At the HSE06 on r²SCAN geometries level, a Ga atom (bonded to 4 O; 2.71 Å from the defect) at interstitial H (charge -1; as H on metal; nearest metals Ga at 1.7 Å, Ga at 1.8 Å, Ga at 2.7 Å, Ga at 3.2 Å and Ga at 3.2 Å) in amorphous In-Ga oxide (In:Ga = 1:5) (remark: such values missed their lab check; a learned potential made the glass; usually not the lowest form at this charge; the sign means little, as η is near 1) shows a ⁷¹Ga NMR quadrupolar coupling parameter C_Q of 12.2 MHz.

At the LAK on r²SCAN geometries level, a Ga atom (bonded to 6 O; 3.94 Å from the defect) at an O vacancy (charge 0; the missing O was bonded to 2 In and 2 Ga; nearest metals In at 1.7 Å, Ga at 1.7 Å, In at 2.1 Å, Ga at 2.9 Å and Ga at 3.6 Å) in amorphous indium gallium oxide with an atomic In:Ga ratio of 2:1 (remark: such values missed their lab check; a learned potential made the glass; includes a lasting rearrangement of the glass) shows a ⁷¹Ga NMR quadrupolar coupling parameter C_Q of 21.7 MHz.

At the r2SCAN meta-GGA level, a Ga atom (bonded to 5 O at 1.85 to 2.06 Å) in amorphous gallium zinc oxide with an atomic Ga:Zn ratio of 5:1 (defect-free, quenched sample 3) (remark: such values missed their lab check; a learned potential made the glass; the sign means little, as η is near 1) shows a ⁷¹Ga NMR quadrupolar coupling parameter C_Q of -13.4 MHz and a η (EFG) of 0.90.

According to HSE06 on r²SCAN geometries, a Ga atom (bonded to 5 O at 1.86 to 2.09 Å) in amorphous indium gallium zinc oxide with an atomic ratio of In:Ga:Zn = 2:3:1 (defect-free, quenched sample 8) (remark: such values missed their lab check; a learned potential made the glass) has a ⁷¹Ga NMR quadrupolar coupling parameter C_Q of -20.6 MHz.

According to r2SCAN meta-GGA, a Ga atom (bonded to 5 O; to 4 O without the defect; 3.98 Å from the defect) at interstitial H (charge -1; as H on metal; nearest metals Ga at 1.6 Å, Ga at 1.8 Å, Ga at 2.8 Å, Ga at 2.8 Å and Ga at 3.0 Å) in amorphous Ga2O3 (remark: such values missed their lab check; a learned potential made the glass; usually not the lowest form at this charge; includes a lasting rearrangement of the glass) has a ⁷¹Ga NMR quadrupolar coupling parameter C_Q of -15.8 MHz and a η (EFG) of 0.42.

At the r2SCAN meta-GGA level, a Ga atom (bonded to 4 O at 1.82 to 1.87 Å) in amorphous In-Ga oxide (In:Ga = 1:2) (defect-free, quenched sample 7) (remark: such values missed their lab check; a learned potential made the glass) shows a ⁷¹Ga NMR quadrupolar coupling parameter C_Q of 17.5 MHz and a η (EFG) of 0.57.

According to HSE06 on r²SCAN geometries, a Ga atom (bonded to 5 O; 3.33 Å from the defect) at an O vacancy holding one H (charge +1; as H on metal; the missing O was bonded to 3 In; nearest metals In at 2.2 Å, In at 2.5 Å, In at 2.6 Å, In at 2.8 Å and Ga at 3.0 Å) in amorphous In-Ga oxide (In:Ga = 3:1) (remark: such values missed their lab check; a learned potential made the glass) has a ⁷¹Ga NMR quadrupolar coupling parameter C_Q of 23.0 MHz.

According to r2SCAN meta-GGA, a Ga atom (bonded to 5 O at 1.89 to 2.07 Å) in amorphous indium gallium zinc oxide with an atomic ratio of In:Ga:Zn = 3:2:1 (defect-free, quenched sample 3) (remark: such values missed their lab check; a learned potential made the glass) has a ⁷¹Ga NMR quadrupolar coupling parameter C_Q of 9.1 MHz and a η (EFG) of 0.69.

At the r2SCAN meta-GGA level, a Ga atom (bonded to 4 O; 3.32 Å from the defect) at an O vacancy holding two H (charge 0; as two H on metals; the missing O was bonded to 2 Ga and 1 Zn; nearest metals Ga at 2.0 Å, Zn at 2.0 Å, Ga at 2.3 Å, Ga at 3.2 Å and Ga at 3.2 Å) in amorphous gallium zinc oxide with an atomic Ga:Zn ratio of 2:1 (remark: such values missed their lab check; a learned potential made the glass) shows a ⁷¹Ga NMR quadrupolar coupling parameter C_Q of -16.1 MHz and a η (EFG) of 0.86.

According to r2SCAN meta-GGA, a Ga atom (bonded to 5 O at 1.88 to 1.98 Å) in amorphous indium gallium zinc oxide with an atomic ratio of In:Ga:Zn = 1:4:1 (defect-free, quenched sample 3) (remark: such values missed their lab check; a learned potential made the glass) has a ⁷¹Ga NMR quadrupolar coupling parameter C_Q of -10.8 MHz and a η (EFG) of 0.67.

According to r2SCAN meta-GGA, a Ga atom (with a share of the trapped electrons; neighbours O at 1.91, 1.93 and 2.00 Å; nearest metal Zn at 2.47 Å; 1.42 Å from the defect) at an O vacancy (charge 0; the missing O was bonded to 1 Ga and 3 Zn; nearest metals Ga at 1.4 Å, Zn at 2.0 Å, Zn at 2.4 Å, Zn at 2.5 Å and Ga at 3.4 Å) in amorphous gallium zinc oxide with an atomic Ga:Zn ratio of 1:2 (remark: such values missed their lab check; a learned potential made the glass; includes a lasting rearrangement of the glass) has a ⁷¹Ga NMR quadrupolar coupling parameter C_Q of -26.9 MHz and a η (EFG) of 0.66.

At the r2SCAN meta-GGA level, a Ga atom (bonded to 4 O; 3.17 Å from the defect) at interstitial H (charge +1; as a hydroxyl; nearest metals Zn at 2.2 Å, Zn at 2.5 Å, Ga at 2.7 Å, Zn at 2.7 Å and Ga at 2.8 Å) in amorphous gallium zinc oxide with an atomic Ga:Zn ratio of 1:1 (remark: such values missed their lab check; a learned potential made the glass; includes a lasting rearrangement of the glass) shows a ⁷¹Ga NMR quadrupolar coupling parameter C_Q of -26.7 MHz and a η (EFG) of 0.46.